We ran GGA-PBEsol on Pb3Ge13 (No. 156) and found that its computed band gap E_g is 0.00 eV.
We ran GGA-PBEsol on RhCo3Pt (No. 160) (+1.6% (0001) biaxial strain, out-of-plane dimension fixed) and found that its computed band gap E_g is 0.00 eV.